Computed values

amorphous oxide with a metal composition of In:Ga:Zn = 4:1:1, In atom (bonded to 6 O at 2.06 to 2.39 Å), pristine, quenched model 2 | r²SCAN (remark: such values missed their lab check, which had only other elements; a learned potential made the glass) | C_Q (e²qQ/h) of ¹¹⁵In -170 MHz | EFG tensor asymmetry 0.26
amorphous Al2O3 with 7.2 OH per nm², carrying the product of O-H* + WCl5 → O-WCl4* + HCl, H2 adsorbed, 1.11 nm² cell | r²SCAN+rVV10 (remark: one patch of a glass that a learned potential made; the precursor's own reaction is doubtful; the slab has a lower form) | minimum interatomic distance between H of the adsorbed molecule and W of the substrate surface 2.49 Å | q_Bader of the adsorbed molecule 0.02 e
reaction MoO* → Mo* + O* on Mo(110) precovered with 10.7 O per nm², surface cell area 1.12 nm² | RPBE//rev-vdW-DF2 (remark: the layer has a lower arrangement that the search missed; the saddle has no imaginary mode on a rigid slab; the layer rearranges into a higher form than its reference, and a lower one may exist) | ΔΔE_TS (covered − clean, each vs. gas phase) 2.03 eV
IGZO (P2/m), vacancy–Al complex (V_O–Al_Zn), cation-ordered structure, O site coordinated by 2 Ga + 2 Zn, average distance 2.03 Å, total magnetic moment 1 μB for q = +2 and 0 μB for q = +1, metastable configuration for q = +2 | HSE (remark: one charge is never the lowest (negative U); the pair isn't bound at some charges; such values missed their lab check) | relaxation energy in charge state +2, from the equilibrium geometry of charge state +1 1.28 eV | S (q = +2, from the q = +1 geometry) 60 | effective phonon energy ħΩ in charge state +2, along the +2/+1 configuration coordinate 18 meV | relaxation energy in charge state +1, from the equilibrium geometry of charge state +2 1.16 eV | S (q = +1, from the q = +2 geometry) 49 | effective phonon energy ħΩ in charge state +1, along the +2/+1 configuration coordinate 20 meV
gaseous AlFCl2, name: dichlorofluoroaluminium | r²SCAN-D4//ωB97X-D3(BJ) (remark: this method's mean absolute error is over its lab check's limit) | VIE 11.66 eV
the reaction Al(C2H5)3* + CuCl* → Al(C2H5)3Cl* + Cu* on Al-terminated θ-CuAl2(001) | harmonic transition-state theory on rev-vdW-DF2 (remark: this method missed its lab check on barriers; further bonds break past the saddle) | log10 of the forward rate coefficient in s⁻¹ per surface site at 200 °C, for unit coverages of the reactants 6.7 | log10 of the forward rate coefficient in s⁻¹ per surface site at 300 °C, for unit coverages of the reactants 7.6 | log10 of the forward rate coefficient in s⁻¹ per surface site at 400 °C, for unit coverages of the reactants 8.2
product-side complex on the gas-phase ligand-exchange pathway from MoO₂F₂ + AlI₃ to MoO₂FI + AlFI₂, multiplicity = 1 | ωB97M-V//ωB97X-D3(BJ) (remark: not checked against measurements) | enthalpy relative to the separated reactants at 298 K -133.2 kJ mol⁻¹
interstitial molecular O₂ in amorphous In-Ga-Zn-O with In:Ga:Zn of 2:1:1, E_F at CBM, vs. O₂(g), site bordering a void, molecular O₂ with S = 1 for q = 0, one O without metal bonds, the other with O–Zn bond length 2.49 Å | HSE (remark: a learned potential made the glass; not checked against measurements, and a related check on crystals missed; without dispersion; one site in one model; includes a lasting rearrangement of the glass) | formation energy in charge state -2 0.53 eV
neutral Si–O bond hydrolysis in Si(OH)₃–OSi(OH)₃ (SiO₂ cluster model) in water, associative pathway in pure water, 2 extra explicit H2O | r²SCAN-D4/SMD//B3LYP-D4 (remark: this method missed its lab check) | activation free energy at 25 °C (largest rise from the reactants or any earlier minimum) 82.5 kJ mol⁻¹ | per-bond log10 TST rate (rate in s⁻¹) in water alone at T = 25 °C -1.7
P21/c-phase ZrO₂ with 3.12% of cation sites Ga, 3.12% of cation sites Sc and 1.56% of O sites vacant to compensate charge, stress-free, Zr₃₀GaScO₆₃ SQS supercell, one configuration | HSE06 on r²SCAN+rVV10 geometries (remark: not checked against measurements) | theoretical VBM–CBM gap (counting any defect levels) 5.2 eV
α-gallium oxide (R-3c), Ge replacing Ga, defect charge +1, concentration 1e20 cm⁻³, carrier-phonon scattering not included | r²SCAN + T-matrix and Boltzmann transport (remark: this method missed its lab check on dopants that give free carriers; the defect's scattering is probably a little low) | phonon thermal conductivity normal to the c-axis at 300 K 15.8 W m⁻¹ K⁻¹ | κ_ph(300 K) along c 16.7 W m⁻¹ K⁻¹
interstitial hydrogen in amorphous indium zinc oxide (In:Zn = 2:1), Fermi energy at E_C, chemical potential set by ½H₂ | r²SCAN (remark: a learned potential made the glass; not checked against measurements; some of its traps are shallow in r2SCAN, and may ionise in a larger cell) | root-mean-square deviation of the formation energy from its site average, charge -1 0.53 eV | site-to-site spread (1σ) in the formation energy of the -1 state with only the hydride counted for the -1 state 0.38 eV
TiF₂ adsorbed on the Si/Ti termination of Ti₅Si₃(0001) | r²SCAN+rVV10//rev-vdW-DF2 (remark: the same calculation in rev-vdW-DF2 missed its lab check; run without spin, with rev-vdW-DF2's change with spin added; the program warned about an electronic state) | formation energy E_f with respect to solid titanium and gaseous HF and H₂ -4.92 eV
CF₃ + CH₂F dissociation channel of the isolated CH₂FCF₃ molecule, parent molecule: 1,1,1,2-tetrafluoroethane | CCSD(T)//ωB97X-D3(BJ) (remark: not checked against measurements) | BDE at 0 K 4.18 eV
thermal ALD of rhodium on the (111) surface of rhodium by sequential exposure to [Rh(η5-C5H4Et)(η4-1,3-cyclohexadiene)] and O₃, doses: 10 Pa for 2 s then 100 Pa for 10 s, with 5 s purges, chd: 1,3-cyclohexadiene | a mean-field microkinetic model on rev-vdW-DF2 (worse than guessing on published processes) (remark: this model missed its lab check; the model has no sink for the precursor's carbon, so any that stays limits growth; no sign that the precursor is stable; rests on which adsorbates are assumed to crowd each other; the precursor may go on decomposing, so the real window may end far lower; the film may be impure) | upper edge of the ALD window within the scanned range of 50 to 400 °C 400 °C
hydroxylated rutile SnO2(110), with 4.7 terminal OH and 4.7 bridging OH per nm², after replacing 0.8 OH per nm² by Cl, reaction OH(surface) + HCl(g) → Cl(surface) + H2O(g), 1.29 nm² surface cell | HSE06//r²SCAN+rVV10 (remark: not checked against measurements; sensitive to the slab's thickness) | cumulative average reaction energy up to this coverage, starting from zero -0.39 eV
surface reaction Si₂H₆* + Br* → SiH₃SiH₂* + HBr* on the Si-terminated Mo₃Si(110) surface | optB88-vdW//rev-vdW-DF2 (remark: not checked against measurements; an adsorbate has partly split) | reaction energy with each species adsorbed separately 0.66 eV
the gas-phase dissociative electron attachment e⁻ + Ru(EtCp)Et(CO)2 → Ru(EtCp)(CO)2 + C2H5⁻ | B2GP-PLYP-D3(BJ)//ωB97X-D3(BJ) (remark: not checked against measurements) | thermochemical threshold E_th(0 K) 2.68 eV
regular Hf-O bond near the a-HfO₂/a-InGa₃Zn₂O₈ interface, 1.7 Å into the amorphous HfO2 from interface 1, total charge 0, reaction: Hf-O + H2 → Hf-H + H-O | r²SCAN+rVV10 (remark: one path at one site in one model; not checked against measurements) | forward reaction barrier 1.30 eV | reverse barrier 0.66 eV | reaction energy, ΔE 0.64 eV
Si on Hf's site in a stack of amorphous HfO2 between TiN(001) electrodes with 5.2 more O per nm², 3.1 Å from the electrode's outer plane at interface 1, in the amorphous HfO2, at a site bonded to 1 N + 7 O, 8.6×10¹³ per cm² | r²SCAN (remark: one site in one model; the defect moves or rebonds away from this site; only its sign was checked against measurements) | electron barrier shift (positive for an increase in effective work function) -0.15 eV
amorphous In-Ga-Zn oxide (In:Ga:Zn = 1:1:4), hydroxyl's O at interstitial H (charge +1) | r²SCAN (remark: such values missed their lab check; a learned potential made the glass; some sites include a lasting rearrangement of the glass) | size of the quadrupole coupling C_Q of ¹⁷O (mean over the 3 sites where it's bonded to 3 Zn) 4.92 MHz
neutral loss of CO on electron ionization of gaseous Mo(CO)₂(NH₃) (products: Mo(CO)(NH₃)⁺ + CO + 2 e⁻) | ωB97M-V//ωB97X-D3(BJ) (remark: not checked against measurements; unsure, as CCSD(T) disagrees; a ground state's spin is unsure) | thermochemical threshold E_th(0 K) 6.95 eV
alpha-quartz SiO2 (P3221), Ga on Si's site, charge +1, spin 1, about C1 symmetry, nucleus: O with 2 Si at 1.59 to 1.64 Å, 2.48 Å from the atom with the most spin | PBEsol on HSE06 geometries (remark: HSE06, which gave the structure, may spread the hole too far) | isotropic ¹⁷O hyperfine constant A_iso -1.43 MHz | anisotropic ¹⁷O hyperfine coupling constant b (A∥ = a + 2b) -10.6 MHz | ∫(ρ↑ − ρ↓) dV over the atom's Voronoi cell 0.131 electrons
wurtzite AlN doped with 45.8% Sc on the cation sites, stress-free, Al₂₆Sc₂₂N₄₈ SQS supercell, one configuration | r²SCAN+rVV10 | density 3.439 g/cm3 | effective polar phonon frequency perpendicular to c 599 cm⁻¹ | effective polar phonon frequency parallel to c 438 cm⁻¹
zinc-blende boron phosphide (F-43m), H interstitial, defect charge -1, concentration 1e20 cm⁻³, carrier-phonon scattering not included | HSE06 (partly with r²SCAN force constants) + T-matrix and Boltzmann transport (remark: the same calculation in r2SCAN missed its lab check on dopants that give free carriers; from a small supercell, whose images affect the defect strongly) | suppression of the phonon thermal conductivity at 300 K 39 % | thermal resistivity increment ΔW (300 K) 1.2 m K/kW
Hf-alloyed SrTiO₃ perovskite with 1 Hf on the Ti sublattice per 4 formula units, P4 phase, (001) film epitaxially constrained to the LaNiO₃ lattice, pseudocubic axes a ≤ b, single domain at constant strain and 0 K | GGA-PBEsol (remark: the same calculation in r2SCAN+rVV10 missed its lab check; for one orientation of the dopants; the cell is polar, so this may be a frozen ferroelectric's response; r2SCAN+rVV10 missed a lab check of how strain shifts anatase's soft mode; omits the quantum motion that keeps real SrTiO3 non-polar) | out-of-plane ΔP at 1 MV/cm (softer polarity) 3.83 μC cm⁻² | energy density ∫E dP on charging to 1 MV/cm in the softer of the two out-of-plane directions 1.93 J/cm³
single adatom of Mo on W(110) with one quarter of its top-layer sites taken by Ni | GGA-PBEsol (remark: not checked against measurements; the added element's arrangement is assumed) | adatom migration barrier for hopping in the most favourable direction 1.270 eV | activation energy for adatom exchange with a surface atom 1.424 eV
HfO2 (P21/c), baddeleyite structure, axes a < b < c, β = 100°, in biaxial tension in (001), equal strains in the plane, free along its normal | r²SCAN (remark: not checked against measurements) | first-peak true stress of the perfect crystal in biaxial tension 20.2 GPa | nominal equibiaxial strain at the stress maximum 5.7 % | ideal strength normalized by the biaxial modulus 0.045
amorphous In-Ga oxide (In:Ga = 1:5), O atom (bonded to 2 In and 2 Ga; 3.11 Å from the defect) at an O vacancy holding two H (charge 0; as two H on metals; the missing O was bonded to 1 In and 3 Ga; nearest metals Ga at 2.1 Å, Ga at 2.1 Å, In at 2.3 Å, Ga at 2.8 Å and In at 3.5 Å) | LAK on r²SCAN geometries (remark: such values missed their lab check; a learned potential made the glass) | electric quadrupole coupling constant C_Q of the O-17 nucleus 3.91 MHz
SiI₂N(C(CH₃)(NCH₃))(CH₃) adsorbed on Ni/Si-terminated NiSi(111) | r²SCAN+rVV10//rev-vdW-DF2 (remark: the same calculation in rev-vdW-DF2 missed its lab check; some starts fell apart, so it may be short-lived) | formation energy referenced to gas-phase CH₄, NH₃, SiH₄, HI and H₂ 0.22 eV
amorphous In-Ga oxide (In:Ga = 3:1), O atom (bonded to 2 In and 1 Ga; 2.94 Å from the defect) at interstitial H (charge -1; as H on metal; nearest metals In at 1.8 Å, In at 1.9 Å, Ga at 3.1 Å, In at 3.2 Å and In at 3.4 Å) | r²SCAN (remark: not checked against measurements; a learned potential made the glass; usually not the lowest form at this charge; includes a lasting rearrangement of the glass; without the cell's charged background, about 0.2 eV higher per unit of positive charge; with the core hole its sign may differ) | initial-state O 1s core-level binding energy shift relative to the O average in the defect-free film -0.05 eV | defect-induced initial-state shift in the O 1s binding energy of the same atom 0.12 eV
gas-phase ion-pair formation e⁻ + BEt2Cl → BEtCl⁺ + C2H5⁻ + e⁻ | ωB97M-V//ωB97X-D3(BJ) (remark: not checked against measurements) | thermochemical threshold E_th(0 K) 11.07 eV